Simulation summary

Compound & Symmetry & Case & Method & Remark & Result \\
\hline
previously adsorbate-free (100) face of MgO loaded with 2.8 HBr per square nanometer & - & lateral cell area of 1.41 nm² & r2SCAN+rVV10 & a rebuilt layer, which a real surface needn't reach & number of broken back bonds in the cell 5 \\
cyclo[CH(SiI$_2$)CHCHCHCH] adsorbed on a Sc/Si-terminated ScSi(010) slab (axes c < a < b) & - & - & optB88-vdW//rev-vdW-DF2 & the same calculation in rev-vdW-DF2 missed its lab check; some starts fell apart, so it may be short-lived & formation energy (against HI(g), SiH4(g), CH4(g) and H2(g)) 1.36 eV \\
HfSiO4 & I41/amd & Al on Si's site next to Si on Hf's site, charge 0, spin 1/2, about C1 symmetry, nucleus: O with 1 Si at 1.64 Å and 1 Hf at 2.12 Å, 2.18 Å from the atom with the most spin & HSE06 & a lower, rearranged state exists & net p spin on the atom (in its PAW sphere) 0.372 electrons \\
non-crystalline In-Zn oxide of metal composition In:Zn = 1:1 & - & In atom (with a share of the trapped electrons; neighbours O at 2.13, 2.18, 2.18 and 2.31 Å; nearest metal In at 2.78 Å; 2.52 Å from the defect) at interstitial H (charge -1; as a hydroxyl; nearest metals In at 2.5 Å, In at 2.5 Å, In at 2.7 Å, Zn at 2.8 Å and In at 2.9 Å) & r²SCAN & such values missed their lab check, which had only other elements; a learned potential made the glass; it may ionize in a larger cell; metals trap two of the electrons, and in HSE06 such forms are almost never as stable as charge +1 & quadrupole coupling C_Q of ¹¹⁵In -233 MHz; field-gradient asymmetry η 0.79 \\
rutile tin(IV) oxide & - & aluminum–aluminum complex (Al$_\text{Sn}$–Al$_\text{Sn}$), charge -1, spin 1/2, about Cs symmetry, nucleus: Sn with 6 O at 2.05 to 2.11 Å, 3.55 Å from the atom with the most spin & HSE06 & the isotropic part lacks core polarization & isotropic ¹¹⁹Sn hyperfine coupling a 12.8 MHz; axial ¹¹⁹Sn hyperfine coupling b (A∥ = a + 2b) -0.54 MHz \\
aqueous hydrolysis of the silicon model compound Si(SiH$_3$)F$_2$-SiH$_3$ at the Si-Si bond & - & no additional explicit waters, 1 M etchant, direct pathway without adduct formation & ωB97M-V/SMD//B3LYP-D4 & this method missed its lab check & Gibbs energy of the reactant complex relative to the separated reactants (25 °C) 10.7 kJ/mol; Gibbs energy of the transition state relative to the separated reactants (Si-O forms, Si-Si breaks and H transfer, 25 °C) 137.8 kJ/mol; Gibbs energy of the product complex relative to the separated reactants (25 °C) -106.1 kJ/mol \\
O$_2$(ad) → 2 O(ad) on the Me-amd-precovered Ru(10$\bar{1}$5) surface, 2.4 Me-amd per nm² & - & 1.69 nm² cell, Me-amd: N,N'-dimethylacetamidinate & RPBE//rev-vdW-DF2 & an adsorbed state may be short-lived; it may split as it lands & activation barrier from the adsorbed reactant 0.01 eV \\
surface reaction HCOOH* → HCO* + OH* on Ir(211) precovered with 1.6 (EtCp)/nm² & - & simulation cell of 1.82 nm² in the surface plane & harmonic transition-state theory on rev-vdW-DF2 & this method missed its lab check on clean surfaces' barriers; any barrier to entering the layer is left out & log10 of the reaction probability per collision from the gas (300 °C, if the layer doesn't block it) -0.1 \\
α-cristobalite SiO2(101) with 4.9 single silanols per nm² & - & reaction O-SiH2(NHtBu)* + N2O → O-SiH(NHtBu)(OH)* + N2 (oxidant's insertion; following O-H* + SiH2(NHtBu)2 → O-SiH2(NHtBu)* + tBuNH2; the grafted Si is bonded to one O of the surface), 1.63 nm² cell & r2SCAN+rVV10 & - & length of the new Si-O bond in the product 1.64 Å; length of the new H-O bond in the product 0.98 Å \\
gaseous La(NH2)(NMe2)2 & - & name: amidobis(dimethylamido)lanthanum & CCSD(T)//ωB97X-D3(BJ) & not checked against measurements & vertical ionization energy 7.30 eV; adiabatic ionization energy 6.72 eV; vertical electron affinity 0.21 eV; adiabatic electron affinity 0.36 eV; anion vertical detachment energy 0.50 eV \\
InGaZnO$_4$ (amorphous, quench rate = 270 K/ps) & - & In atom (neighbours O at 2.10, 2.14, 2.19 and 2.40 Å; nearest metal Ga at 2.94 Å; 3.43 Å from the defect) with the most spin in its sphere at an O vacancy holding one H (charge 0; as H on metal; the missing O was bonded to 2 In and 1 Zn; nearest metals In at 2.0 Å, Zn at 2.1 Å, In at 2.6 Å, Ga at 3.2 Å and Ga at 3.3 Å) & HSE06 on r2SCAN geometries & a learned potential made the glass; it may ionize in a larger cell; this form is never the stable one in HSE06 & net s spin on the atom (in its PAW sphere) 0.236 electrons; net p spin on the atom (in its PAW sphere) 0.067 electrons; net d spin on the atom (in its PAW sphere) 0.005 electrons \\
amorphous oxide with a metal composition of In:Ga:Zn = 3:2:1 & - & In atom (bonded to 6 O at 2.11 to 2.52 Å), pristine structure from quench run 3 & r²SCAN & such values missed their lab check, which had only other elements; a learned potential made the glass & quadrupole coupling C_Q of ¹¹⁵In 195 MHz; field-gradient asymmetry η 0.46 \\
reaction cyclo[CH2CH2CH2CHCH2CH2CHCH]* → cod* + H* on Al/Cu-terminated η2-CuAl(001) (axes b < c < a) & - & cod: 1,5-cyclooctadiene & r2SCAN+rVV10//rev-vdW-DF2 & not checked against measurements & reaction energy (each species adsorbed separately) 0.54 eV \\
Pd$_2$Si (dipalladium silicide) & P$\bar{6}$2m & tungsten impurity atoms dissolved, chemical potentials bounded by the elemental phases or spontaneous vacancy formation, competing compounds not considered & optB86b-vdW on r2SCAN geometries & the same calculation in r2SCAN missed its lab check & equilibrium activation energy of diffusion by Pd vacancies, from its most stable site (Pd-rich) 3.85 eV; equilibrium activation energy of diffusion by Pd vacancies, from its most stable site (Si-rich) 1.95 eV \\
5-fold site of α-AlF$_3$(01$\bar{1}$2) & - & top Al atom (originally bonded to 5 F) carrying 2 CF3COO (the surface has 2 F fewer), lateral cell area of 1.92 nm² & r2SCAN+rVV10 & a state may be metastable & Bader charge of the Al atom 2.65 e; total Bader charge of the ligands -1.74 e; outward displacement of the Al atom 0.21 Å; length of the Al atom's shortest bond to the surface 1.77 Å; number of the Al atom's remaining bonds to the surface 4 \\
GaAlAs2 (P-4m2) with Se on 3.12% of the As sites (6.8×10²⁰ cm⁻³) & - & ordered alloy, periodic array of neutral dopants, at the undoped r2SCAN lattice, no spin-orbit coupling & LAK on r2SCAN geometries & not checked against measurements; the sampled k-points may miss some valleys & Fermi level above the conduction band edge (undoped host with as many electrons in jellium) 0.388 eV \\